DFT results

Q: What does LDA give for Sc3AlN (Pm-3m) (on the lattice of Sc3InN)?
A: The mean distance to the nearest neighbour is 2.365 Å and the mean distance from the Al site to its 12 nearest neighbours is 3.089 Å.

Task: estimate the PBEsol result for a sheet of CrSbS3 (+2.4% biaxial strain in its plane).
Answer: mean distance to the nearest neighbour 2.400 Å, height between the outermost atoms 6.011 Å, shortest distance from S to its first shell of neighbours 2.205 Å and longest distance from S to its first shell of neighbours 2.642 Å